We ran OFR2 on MAX-phase Cr₂GaN and found that its total magnetic moment per atom is 1.11 μB per atom. When Ru3CoNiCu5 (space group P4mm) (at 8 GPa) is calculated with HSE06, the mean density of states in a window of roughly ±0.2 eV centred on E_F is 0.429 states/eV per atom, the spin polarisation in the vicinity of the Fermi level is -16.26 % and the largest local spin magnetic moment μ_spin is 2.111 μ_B. When MgGeIn2Sb2O8 (space group Cm) (on the lattice of MgGeAl2In2O8) is calculated with r2SCAN, the electron effective mass m* is 1.50 m_0. We ran r2SCAN on RhCo₂Ir₂Al₅ (space group P4/mmm) and found that its computed E_gap is 0.00 eV.